Task: estimate the r²SCAN result for crystalline TiZrN2 on amorphous ZrO2 with 4.5 O/nm² between them (remark: a learned potential made the glass; this method failed its lab check).
Answer: effective workfunction Φ_eff 4.479 eV

Q: What does r²SCAN give for the a-Al₂O₃–largely disordered Pt₃Tl interface, with 2 O/nm² at the interface (remark: a learned potential made the glass; this method failed its lab check)?
A: The effective workfunction Φ_eff is 5.577 eV.

Task: estimate the r²SCAN result for the a-HfSiO₄–Zr₃Al interface (remark: a learned potential made the glass; this method failed a lab check: effective work function on HfO₂).
Answer: effective workfunction Φ_eff 3.893 eV

Task: estimate the r²SCAN result for crystalline Cu3W on amorphous ZrO2 with 7 O/nm² between them (remark: a learned potential made the glass; this method failed its lab check).
Answer: effective workfunction Φ_eff 4.477 eV

Task: estimate the r²SCAN result for crystalline Ir3Al on amorphous HfSiO4 with 4.5 O/nm² between them (remark: a learned potential made the glass; this method failed its lab check).
Answer: effective workfunction Φ_eff 5.296 eV

Q: What does r²SCAN give for the a-HfO₂–Lu₃Y interface (remark: a learned potential made the glass; this method failed a lab check: effective work function on HfO₂)?
A: The effective workfunction Φ_eff is 3.378 eV.

Q: What does r²SCAN give for the a-ZrO₂–largely disordered Mg interface, with 4.5 O/nm² at the interface (remark: a learned potential made the glass; this method failed its lab check)?
A: The effective workfunction Φ_eff is 3.323 eV.

Q: What does r²SCAN give for the a-Al₂O₃–NiRu interface (remark: a learned potential made the glass; this method failed a lab check: effective work function on HfO₂)?
A: The effective workfunction Φ_eff is 4.464 eV.

Q: What does r²SCAN give for the a-ZrO₂–crystalline Nb₃Ta interface (remark: a learned potential made the glass; this method failed its lab check)?
A: The effective workfunction Φ_eff is 3.587 eV.

Q: What does r²SCAN give for the a-ZrO₂–crystalline Ag interface (remark: a learned potential made the glass; this method failed its lab check)?
A: The effective workfunction Φ_eff is 4.116 eV.

Q: What does r²SCAN give for the a-ZrO₂–Co₃Ti interface (remark: a learned potential made the glass; this method failed a lab check: effective work function on HfO₂)?
A: The effective workfunction Φ_eff is 4.089 eV.

Q: What does r²SCAN give for the a-SiO₂–Nb₃Rh interface (remark: a learned potential made the glass)?
A: The effective workfunction Φ_eff is 4.052 eV and the work function of the separated electrode is 3.931 eV.

Q: What does r²SCAN give for crystalline Ti on amorphous Al2O3 with 2 O/nm² between them (remark: a learned potential made the glass; this method failed its lab check)?
A: The effective workfunction Φ_eff is 3.683 eV.

Q: What does r²SCAN give for the a-ZrO₂–largely disordered Ti₃Tl interface, with 2 O/nm² at the interface (remark: a learned potential made the glass; this method failed its lab check)?
A: The effective workfunction Φ_eff is 3.543 eV.

Q: What does r²SCAN give for the a-HfO₂–crystalline NiPt interface, with 4.5 O/nm² at the interface (remark: a learned potential made the glass; this method failed its lab check)?
A: The effective workfunction Φ_eff is 5.685 eV.

Q: What does r²SCAN give for the a-Al₂O₃–largely disordered CdZr interface, with 7 O/nm² at the interface (remark: a learned potential made the glass; this method failed its lab check)?
A: The effective workfunction Φ_eff is 3.831 eV.

Task: estimate the r²SCAN result for the a-ZrO₂–crystalline V₃TaN₄ interface, with 2 O/nm² at the interface (remark: a learned potential made the glass; this method failed its lab check).
Answer: effective workfunction Φ_eff 4.026 eV

Task: estimate the r²SCAN result for AgTi on amorphous HfO2 (remark: a learned potential made the glass; this method failed a lab check: effective work function on HfO₂).
Answer: effective workfunction Φ_eff 3.599 eV

Task: estimate the r²SCAN result for the a-Al₂O₃–crystalline AlMo interface (remark: a learned potential made the glass; this method failed its lab check).
Answer: effective workfunction Φ_eff 3.983 eV

Task: estimate the r²SCAN result for the a-Al₂O₃–crystalline Pt₃Nb interface (remark: a learned potential made the glass; this method failed its lab check).
Answer: effective workfunction Φ_eff 4.937 eV

Task: estimate the r²SCAN result for the a-Al₂O₃–Mg₃Ni interface (remark: a learned potential made the glass; this method failed a lab check: effective work function on HfO₂).
Answer: effective workfunction Φ_eff 3.332 eV

Q: What does r²SCAN give for Al3Zn on amorphous ZrO2 (remark: a learned potential made the glass; this method failed a lab check: effective work function on HfO₂)?
A: The effective workfunction Φ_eff is 3.686 eV.

Task: estimate the r²SCAN result for the a-ZrO₂–crystalline TaW interface, with 4.5 O/nm² at the interface (remark: a learned potential made the glass; this method failed its lab check).
Answer: effective workfunction Φ_eff 3.985 eV

Q: What does r²SCAN give for the a-HfSiO₄–crystalline TaWN₂ interface, with 4.5 O/nm² at the interface (remark: a learned potential made the glass; this method failed its lab check)?
A: The effective workfunction Φ_eff is 5.074 eV.

Task: estimate the r²SCAN result for the a-ZrO₂–largely disordered Pb interface, with 2 O/nm² at the interface (remark: a learned potential made the glass; this method failed its lab check).
Answer: effective workfunction Φ_eff 4.412 eV

Q: What does r²SCAN give for the a-HfO₂–MoRh interface (remark: a learned potential made the glass; this method failed a lab check: effective work function on HfO₂)?
A: The effective workfunction Φ_eff is 4.195 eV.

Task: estimate the r²SCAN result for the a-ZrO₂–largely disordered NbNi interface (remark: a learned potential made the glass; this method failed its lab check).
Answer: effective workfunction Φ_eff 4.058 eV

Q: What does r²SCAN give for the a-Al₂O₃–largely disordered Au₃Zr interface, with 2 O/nm² at the interface (remark: a learned potential made the glass; this method failed its lab check)?
A: The effective workfunction Φ_eff is 4.018 eV.

Task: estimate the r²SCAN result for largely disordered Pb3Mo on amorphous HfO2 with 4.5 O/nm² between them (remark: a learned potential made the glass; this method failed its lab check).
Answer: effective workfunction Φ_eff 4.536 eV

Task: estimate the r²SCAN result for the a-Al₂O₃–crystalline Mo₃Pd interface, with 7 O/nm² at the interface (remark: a learned potential made the glass; this method failed its lab check).
Answer: effective workfunction Φ_eff 5.135 eV

Task: estimate the r²SCAN result for the a-Al₂O₃–NiTa interface (remark: a learned potential made the glass; this method failed a lab check: effective work function on HfO₂).
Answer: effective workfunction Φ_eff 3.975 eV

Task: estimate the r²SCAN result for the a-HfO₂–IrSi₃ interface (remark: a learned potential made the glass; this method failed a lab check: effective work function on HfO₂).
Answer: effective workfunction Φ_eff 3.761 eV